formula & symmetry & case & functional & remark & result \\
\hline
Rb2AsOF5 & I4mm, #107 & - & DFT (r2SCAN) & - & average volume per atom 17 Å³ per atom \\
IrSrBN & P4/nmm, #129 & P_{N} defect, 1 of 8 replaced & vdW-DF-C09 & - & density of states within about 0.4 eV of the Fermi energy 0.495 states/eV per atom \\
ZnNi2Co & I4/mmm, #139 & Pt_{Co} defect, 1 of 8 replaced & N12 & doubtful & total spin moment per cell 14.74 μ_B \\
V2OF4 & C2/c, #15 & - & HISS & doubtful & hole effective mass (harmonic mean over directions) 4.955 m₀ \\
rhombohedral BaTiO3 & R3m & Ge substituting for O, 1 in 21 & DFT (PBEsol) & - & total spin moment per cell 2 μ_B; largest on-site spin moment 0.578 μ_B \\
Ca4Al6O13 & I-43m & Cu substituting for Al, 1 in 12 & rMS-RPBEl & doubtful & calculated largest gap near EF 2.481 eV \\
CaMg2Hg3O6 & C2/m & - & TASK & - & hole effective mass (harmonic mean over directions) 1.368 m₀ \\
A15 IrNb3 & - & Mn_{Ir} defect, 1 of 8 replaced & hybrid DFT (HSE06) & - & density of states within about 0.4 eV of the Fermi energy 0.425 states/eV per atom \\
Zn2Cd2SeTe3 & P3m1, #156 & I_{Te} defect (site 2 of 3), 1 of 12 replaced & DFT-LDA & doubtful: it includes the strain energy of another functional's geometry & substitution energy 0.3 eV \\
Nb2V3Rh & P63/mmc & - & hybrid DFT (HSE06) & - & formation energy from the elements -0.3 eV per atom \\
ZrHfN & P3m1, #156 & C_{N} defect, 1 of 9 replaced & hybrid DFT (HSE06) & - & density of states within about 0.4 eV of the Fermi energy 0.559 states/eV per atom \\
Ag4SiGeS6 & Cm, #8 & - & hybrid DFT (HSE06) & - & density 4.537 g cm⁻³; mean NN distance 2.274 angstrom; lattice parameter a 7.039 angstrom; cell parameter along the b axis 11.84 angstrom; cell parameter along the c axis 6.363 angstrom; interaxial angle β in the conventional cell 90.62 degrees \\
Hf8Sn & I4/mmm & (101) surface, 7.8 Å film & DFT (PBEsol) & - & workfunction 3.6 eV \\
MgCd7Se3Te5 & Cm & Sb substituting for Se (site 1 of 2), 1 in 6 & r2SCAN+D3(BJ) & - & substitution energy 2.4 eV \\
In4NPAs2 & P-42m, #111 & V_{As}⁰ defect, 32-site supercell, all Δμ = 0 relative to the elemental phases & DFT (PBEsol) & - & defect formation energy 1.3 eV \\
Ag3Pd & P63/mmc, #194 & (10-10) slab, 9.8 Å thin film & HISS & - & calculated Eg 0.0 eV \\